## tetragonal AuPd2Zr (space group I4/mmm)
HSE06 hybrid DFT results
remark: doubtful: it includes the strain energy of another functional's geometry
formation energy: -0.86 eV per atom